hexagonal WSrN<sub>2</sub> (P6<sub>3</sub>/mmc), (11-22)-oriented surface by r²SCAN → surface energy 0.9 J/m2
vacancy-ordered double perovskite Cs<sub>2</sub>TeI<sub>6</sub> by r²SCAN → magnetic moment 0.0 μB/atom
trigonal TcVNiO<sub>7</sub> (P-3) by r²SCAN+U+rVV10 → largest atomic moment 1.68 μB, magnetisation 0.00 T, lead of parallel spins over the best other order -1 meV per magnetic atom
orthorhombic BiAgS<sub>2</sub> (Pnma) by r²SCAN+rVV10 → density 6.44 g/cm³, cohesive energy 3.26 eV/atom [experiment: BiAgS2 (matildite, P-3m1): density = 6.9 g/cm³ (specific gravity of mineral)]
monoclinic In<sub>3</sub>Ni<sub>8</sub>MgN<sub>2</sub> (P2/m), (001)-oriented surface, spin polarisation off by r²SCAN → work function 4.3 eV
LuAlO3 (Ia-3), neutral Lu vacancy by r²SCAN → change of the net moment by a vacancy 3 μB
tetragonal Hf<sub>6</sub>BiCeSi<sub>8</sub>O<sub>32</sub> (I-42m), (110)-oriented surface, on: anion by r²SCAN → adsorption energy of CH3 on an anion -1.19 eV
orthorhombic Cs<sub>8</sub>N<sub>22</sub>O<sub>2</sub> (Pmm2), (111)-oriented surface by r²SCAN → surface energy 0.2 J/m2
orthorhombic Os<sub>2</sub>RuTe<sub>6</sub> (Pbca) by r²SCAN+rVV10 → volume 22 Å³/atom
cubic YLa<sub>3</sub>O<sub>6</sub> (Ia-3) by HSE → calculated band gap 4.5 eV
tetragonal AlAu<sub>4</sub>S<sub>4</sub> (I-42m) by r²SCAN → bulk modulus 25 GPa
tetragonal V<sub>4</sub>SrO<sub>9</sub> (P4/n) by r²SCAN+U → shear modulus 40 GPa, Young's modulus 96 GPa